silicon (Si), Sn-vacancy complex, charge 0, spin 1, about D3d symmetry, nucleus: Si with 3 Si at 2.35 to 2.40 Å and 1 Sn at 2.86 Å, with the most spin, mean of 6 alike / HSE (remark: the ground state is unsure; the isotropic part lacks core polarization) / ²⁹Si HFC Axx (principal value of smallest magnitude): -61.5 MHz / median-magnitude eigenvalue of A(²⁹Si): -61.7 MHz / ²⁹Si principal hyperfine coupling constant of largest magnitude: -95.9 MHz